Computed values

Mg4RhAg intermetallic (P4/mmm, #123), under 4.5 GPa; r2SCAN meta-GGA; volume: 17 Å³ per atom
BeSe (P4/nmm), +1% uniaxial strain along [100]; GFN1-xTB (tight binding); volume: 19 Å³ per atom
TaFePtPd intermetallic (I-4m2, #119); PET-OMat-S (machine-learned potential); volume: 15 Å³ per atom
yttrium aluminum nitride YAlN2 (P3m1, #156), +3% strain applied along the [1-100] axis; r2SCAN meta-GGA; volume: 14 Å³ per atom